Relaxed structures from a DFT study of SiH2Cl2 adsorbed on Ni/Si-terminated NiSi(010) (axes b < a < c)

They can include metastable forms and reference structures, such as a clean host or a free molecule. Learned potentials proposed many of the starting structures, and made any amorphous part.

A slab (Cl2H2Ni40Si41), relaxed in rev-vdW-DF2 with the first 32 atoms held:
85
Lattice="11.2008 0 0 -5.6004 10.3126 0 0 0 22.5" pbc="T T F"
Ni 1.742 0.04 6
Ni 7.342 0.04 6
Si -0.473 0.931 6
Si 5.128 0.931 6
Ni 1.058 2.618 6
Ni 6.659 2.618 6
Si 3.273 3.509 6
Si 8.873 3.509 6
Ni 1.742 5.196 6
Ni 7.343 5.196 6
Si -0.473 6.087 6
Si 5.128 6.087 6
Ni 1.058 7.774 6
Ni 6.659 7.774 6
Si -2.328 8.666 6
Si 3.273 8.666 6
Si 2.328 1.647 7.682
Si 7.928 1.647 7.682
Ni -1.058 2.538 7.682
Ni 4.542 2.538 7.682
Si 0.473 4.225 7.682
Si 6.073 4.225 7.682
Ni -1.742 5.117 7.682
Ni 3.858 5.117 7.682
Si -3.273 6.803 7.682
Si 2.328 6.803 7.682
Ni -1.058 7.695 7.682
Ni 4.542 7.695 7.682
Si 0.473 9.382 7.682
Si 6.073 9.382 7.682
Ni -1.742 10.273 7.682
Ni 3.858 10.273 7.682
Ni 1.729 0.05 9.335
Si 5.149 0.96 9.323
Si 8.857 3.517 9.341
Si -0.429 6.087 9.322
Si -2.378 8.667 9.294
Ni 7.376 0.042 9.352
Si -0.474 0.926 9.368
Ni 1.061 2.64 9.395
Ni 6.657 2.643 9.365
Si 3.275 3.52 9.35
Ni 1.764 5.203 9.356
Ni 7.321 5.204 9.39
Si 5.106 6.092 9.373
Ni 1.091 7.785 9.379
Ni 6.626 7.781 9.358
Si 3.306 8.659 9.381
Ni -1.079 7.707 10.907
Ni -1.747 10.265 10.927
Si 2.333 1.603 11.018
Si 7.986 1.639 11.004
Ni -1.056 2.55 11.006
Ni 4.509 2.534 11.037
Ni -1.725 5.132 10.969
Si -3.228 6.837 10.995
Si 0.413 9.416 10.954
Si 6.036 4.226 11.083
Si 0.45 4.293 11.061
Ni 3.88 5.109 11.085
Si 2.342 6.763 11.067
Ni 4.519 7.681 11.133
Si 6.079 9.353 11.053
Ni 3.9 10.254 11.105
Ni 0.977 7.845 12.448
Ni 7.285 0.084 12.493
Ni 6.676 2.602 12.512
Ni 1.03 2.659 12.495
Ni 7.403 5.253 12.512
Ni 1.786 0.046 12.571
Si 5.162 0.872 12.62
Si 3.098 3.491 12.575
Si 8.79 3.481 12.629
Ni 6.775 7.824 12.573
Si -0.353 0.919 12.669
Ni 1.681 5.292 12.706
Si -0.503 6.141 12.657
Si 5.279 6.115 12.724
Si -2.28 8.645 12.684
Si 3.113 8.677 12.676
H 2.364 5.746 14.362
Si 3.899 5.738 14.609
Cl 4.053 3.466 14.738
Cl 3.75 8.403 14.756
H 4.211 5.923 16.057
